DFT results

Crystal	System	Functional	Remark	Dissociation energy D_0 [eV]
the gas-phase dissociation SbMe2Ph⁺ → SbMe2⁺ + Ph	-	ωB97M-V//ωB97X-D3(BJ)	not checked against measurements	2.76
gas-phase dissociation GaMe2(iPr-amd)⁺ → GaMe(iPr-amd)⁺ + CH3	iPr-amd: N,N'-diisopropylacetamidinato	ωB97M-V//ωB97X-D3(BJ)	not checked against measurements	1.09